Be–Rh pair (neutral atoms, isolated), lowest electronic state found, relative to the separated-atom limit; scalar-relativistic Hartree-Fock (remark: not checked against measurements); interatomic potential energy U(r) at r = 0.4 Å: 733.6 eV; interatomic potential energy U(r) at r = 0.45 Å: 527.2 eV; interatomic potential energy U(r) at r = 0.5 Å: 388.4 eV; interatomic potential energy U(r) at r = 0.6 Å: 223.5 eV; interatomic potential energy U(r) at r = 0.7 Å: 133.6 eV; interatomic potential energy U(r) at r = 0.8 Å: 80.59 eV
an isolated pair of neutral Kr and I atoms, lowest electronic state found, relative to the separate atoms; scalar-relativistic MP2 (remark: not checked against measurements); interatomic potential energy U(r) at r = 0.4 Å: 5289.0 eV; interatomic potential energy U(r) at r = 0.45 Å: 3752.5 eV; interatomic potential energy U(r) at r = 0.5 Å: 2757.0 eV; interatomic potential energy U(r) at r = 0.6 Å: 1601.6 eV; interatomic potential energy U(r) at r = 0.7 Å: 969.9 eV; interatomic potential energy U(r) at r = 0.8 Å: 592.3 eV
Na–Ca pair (neutral atoms, isolated), lowest electronic state found, relative to the separated-atom limit; scalar-relativistic Hartree-Fock (remark: not checked against measurements); interatomic potential energy U(r) at r = 0.4 Å: 1045.5 eV; interatomic potential energy U(r) at r = 0.45 Å: 767.6 eV; interatomic potential energy U(r) at r = 0.5 Å: 562.7 eV; interatomic potential energy U(r) at r = 0.6 Å: 319.1 eV; interatomic potential energy U(r) at r = 0.7 Å: 195.8 eV; interatomic potential energy U(r) at r = 0.8 Å: 129.4 eV
an isolated pair of neutral Te and Ir atoms, lowest electronic state found, relative to the separate atoms; scalar-relativistic r2SCAN (remark: not checked against measurements); interatomic potential energy U(r) at r = 0.9 Å: 503.3 eV; interatomic potential energy U(r) at r = 1 Å: 318.8 eV; interatomic potential energy U(r) at r = 1.1 Å: 204.2 eV
W–Pb pair (neutral atoms, isolated), lowest electronic state found, relative to the separated-atom limit; scalar-relativistic CCSD(T) (remark: not checked against measurements; lacks spin-orbit coupling, which matters here); interatomic potential energy U(r) at r = 2.2 Å: -0.223 eV; interatomic potential energy U(r) at r = 2.4 Å: -1.555 eV; interatomic potential energy U(r) at r = 2.6 Å: -2.009 eV
isolated system of two neutral silicon atoms, lowest electronic state found, relative to the separated-atom limit; scalar-relativistic ωB97M-V (remark: not checked against measurements); interatomic potential energy U(r) at r = 0.125 Å: 10030.1 eV; interatomic potential energy U(r) at r = 0.15 Å: 7378.9 eV; interatomic potential energy U(r) at r = 0.2 Å: 4321.1 eV; interatomic potential energy U(r) at r = 0.25 Å: 2715.5 eV; interatomic potential energy U(r) at r = 0.3 Å: 1814.7 eV; interatomic potential energy U(r) at r = 0.35 Å: 1283.7 eV
Sb–Tl pair (neutral atoms, isolated), lowest electronic state found, relative to the separated-atom limit; scalar-relativistic CCSD(T) (remark: not checked against measurements; lacks spin-orbit coupling, which matters here); interatomic potential energy U(r) at r = 1.2 Å: 146.5 eV; interatomic potential energy U(r) at r = 1.3 Å: 94.39 eV; interatomic potential energy U(r) at r = 1.4 Å: 61.16 eV; interatomic potential energy U(r) at r = 1.5 Å: 39.74 eV; interatomic potential energy U(r) at r = 1.6 Å: 25.77 eV; interatomic potential energy U(r) at r = 1.8 Å: 10.48 eV
Rh–Te pair (neutral atoms, isolated), lowest electronic state found, relative to the separated-atom limit; scalar-relativistic Hartree-Fock (remark: not checked against measurements); interatomic potential energy U(r) at r = 0.35 Å: 8894.4 eV; interatomic potential energy U(r) at r = 0.4 Å: 6143.8 eV; interatomic potential energy U(r) at r = 0.45 Å: 4445.4 eV; interatomic potential energy U(r) at r = 0.5 Å: 3313.5 eV; interatomic potential energy U(r) at r = 0.6 Å: 1895.0 eV; interatomic potential energy U(r) at r = 0.7 Å: 1092.3 eV
an isolated pair of neutral Na and Pb atoms, lowest electronic state found, relative to the separate atoms; scalar-relativistic PBE0 (remark: not checked against measurements; lacks spin-orbit coupling, which matters here); interatomic potential energy U(r) at r = 2.6 Å: -0.882 eV
Zn–Xe pair (neutral atoms, isolated), lowest electronic state found, relative to the separated-atom limit; scalar-relativistic r2SCAN (remark: not checked against measurements); interatomic potential energy U(r) at r = 2.2 Å: 2.620 eV; interatomic potential energy U(r) at r = 2.4 Å: 1.503 eV; interatomic potential energy U(r) at r = 2.6 Å: 0.872 eV; interatomic potential energy U(r) at r = 2.8 Å: 0.503 eV; interatomic potential energy U(r) at r = 3 Å: 0.285 eV; interatomic potential energy U(r) at r = 3.25 Å: 0.133 eV
an isolated pair of neutral H and Lu atoms, lowest electronic state found, relative to the separate atoms; scalar-relativistic MP2 (remark: not checked against measurements); interatomic potential energy U(r) at r = 0.3 Å: 484.2 eV; interatomic potential energy U(r) at r = 0.35 Å: 330.0 eV; interatomic potential energy U(r) at r = 0.4 Å: 233.3 eV; interatomic potential energy U(r) at r = 0.45 Å: 168.9 eV; interatomic potential energy U(r) at r = 0.5 Å: 124.1 eV; interatomic potential energy U(r) at r = 0.6 Å: 69.33 eV
Rb–Pd pair (neutral atoms, isolated), lowest electronic state found, relative to the separated-atom limit; scalar-relativistic r2SCAN (remark: not checked against measurements); interatomic potential energy U(r) at r = 0.3 Å: 10240.4 eV; interatomic potential energy U(r) at r = 0.35 Å: 6934.1 eV; interatomic potential energy U(r) at r = 0.4 Å: 4928.1 eV; interatomic potential energy U(r) at r = 0.45 Å: 3469.4 eV; interatomic potential energy U(r) at r = 0.5 Å: 2491.6 eV; interatomic potential energy U(r) at r = 0.6 Å: 1396.4 eV
Ti–Mn pair (neutral atoms, isolated), lowest electronic state found, relative to the separated-atom limit; scalar-relativistic ωB97M-V (remark: not checked against measurements); interatomic potential energy U(r) at r = 1.8 Å: 0.757 eV
an isolated pair of neutral B and Na atoms, lowest electronic state found, relative to the separate atoms; scalar-relativistic MP2 (remark: not checked against measurements); interatomic potential energy U(r) at r = 0.25 Å: 885.0 eV; interatomic potential energy U(r) at r = 0.3 Å: 628.1 eV; interatomic potential energy U(r) at r = 0.35 Å: 456.2 eV; interatomic potential energy U(r) at r = 0.4 Å: 332.5 eV; interatomic potential energy U(r) at r = 0.45 Å: 243.6 eV; interatomic potential energy U(r) at r = 0.5 Å: 180.0 eV
Nb–Ru pair (neutral atoms, isolated), lowest electronic state found, relative to the separated-atom limit; scalar-relativistic MP2 (remark: not checked against measurements; less sure, as one determinant describes the pair poorly); interatomic potential energy U(r) at r = 1.8 Å: -4.641 eV; interatomic potential energy U(r) at r = 2 Å: -5.516 eV
Sr–Ba pair (neutral atoms, isolated), lowest electronic state found, relative to the separated-atom limit; scalar-relativistic r2SCAN (remark: not checked against measurements); interatomic potential energy U(r) at r = 0.8 Å: 623.2 eV; interatomic potential energy U(r) at r = 0.9 Å: 404.0 eV; interatomic potential energy U(r) at r = 1 Å: 273.8 eV; interatomic potential energy U(r) at r = 1.1 Å: 190.3 eV; interatomic potential energy U(r) at r = 1.2 Å: 133.9 eV; interatomic potential energy U(r) at r = 1.3 Å: 95.15 eV
Zn–Bi pair (neutral atoms, isolated), lowest electronic state found, relative to the separated-atom limit; scalar-relativistic MP2 (remark: not checked against measurements; lacks spin-orbit coupling, which matters here); interatomic potential energy U(r) at r = 1.8 Å: 5.955 eV; interatomic potential energy U(r) at r = 2 Å: 2.380 eV; interatomic potential energy U(r) at r = 2.2 Å: 1.012 eV; interatomic potential energy U(r) at r = 2.4 Å: 0.405 eV; interatomic potential energy U(r) at r = 2.6 Å: 0.081 eV; interatomic potential energy U(r) at r = 2.8 Å: -0.017 eV
Na–Sb pair (neutral atoms, isolated), lowest electronic state found, relative to the separated-atom limit; scalar-relativistic ωB97M-V (remark: not checked against measurements); interatomic potential energy U(r) at r = 1.1 Å: 62.84 eV; interatomic potential energy U(r) at r = 1.2 Å: 41.24 eV; interatomic potential energy U(r) at r = 1.3 Å: 27.79 eV; interatomic potential energy U(r) at r = 1.4 Å: 19.20 eV; interatomic potential energy U(r) at r = 1.5 Å: 13.55 eV; interatomic potential energy U(r) at r = 1.6 Å: 9.725 eV
an isolated pair of neutral Cr and Rh atoms, lowest electronic state found, relative to the separate atoms; scalar-relativistic PBE0 (remark: not checked against measurements); interatomic potential energy U(r) at r = 1.2 Å: 36.35 eV; interatomic potential energy U(r) at r = 1.3 Å: 20.61 eV; interatomic potential energy U(r) at r = 1.4 Å: 11.34 eV; interatomic potential energy U(r) at r = 1.5 Å: 6.023 eV; interatomic potential energy U(r) at r = 1.6 Å: 2.692 eV; interatomic potential energy U(r) at r = 1.8 Å: -0.262 eV
P–Lu pair (neutral atoms, isolated), lowest electronic state found, relative to the separated-atom limit; scalar-relativistic r2SCAN (remark: not checked against measurements); interatomic potential energy U(r) at r = 2 Å: -2.108 eV; interatomic potential energy U(r) at r = 2.2 Å: -3.032 eV
Na–Se pair (neutral atoms, isolated), lowest electronic state found, relative to the separated-atom limit; scalar-relativistic LDA (remark: not checked against measurements); interatomic potential energy U(r) at r = 0.5 Å: 757.3 eV; interatomic potential energy U(r) at r = 0.6 Å: 443.3 eV; interatomic potential energy U(r) at r = 0.7 Å: 261.0 eV; interatomic potential energy U(r) at r = 0.8 Å: 153.9 eV; interatomic potential energy U(r) at r = 0.9 Å: 93.24 eV; interatomic potential energy U(r) at r = 1 Å: 58.47 eV
S–Ca pair (neutral atoms, isolated), lowest electronic state found, relative to the separated-atom limit; scalar-relativistic PBE0 (remark: not checked against measurements); interatomic potential energy U(r) at r = 0.45 Å: 995.1 eV; interatomic potential energy U(r) at r = 0.5 Å: 748.4 eV; interatomic potential energy U(r) at r = 0.6 Å: 456.5 eV; interatomic potential energy U(r) at r = 0.7 Å: 299.8 eV; interatomic potential energy U(r) at r = 0.8 Å: 198.3 eV; interatomic potential energy U(r) at r = 0.9 Å: 127.1 eV
an isolated pair of neutral Zn and Au atoms, lowest electronic state found, relative to the separate atoms; scalar-relativistic r2SCAN (remark: not checked against measurements); interatomic potential energy U(r) at r = 1.4 Å: 29.39 eV; interatomic potential energy U(r) at r = 1.5 Å: 17.94 eV; interatomic potential energy U(r) at r = 1.6 Å: 10.57 eV; interatomic potential energy U(r) at r = 1.8 Å: 2.824 eV; interatomic potential energy U(r) at r = 2 Å: -0.203 eV; interatomic potential energy U(r) at r = 2.2 Å: -1.211 eV
an isolated pair of neutral Sc and Cr atoms, lowest electronic state found, relative to the separate atoms; scalar-relativistic r2SCAN (remark: not checked against measurements); interatomic potential energy U(r) at r = 0.2 Å: 9545.6 eV; interatomic potential energy U(r) at r = 0.25 Å: 5955.1 eV; interatomic potential energy U(r) at r = 0.3 Å: 3860.8 eV; interatomic potential energy U(r) at r = 0.35 Å: 2584.8 eV; interatomic potential energy U(r) at r = 0.4 Å: 1797.0 eV; interatomic potential energy U(r) at r = 0.45 Å: 1297.5 eV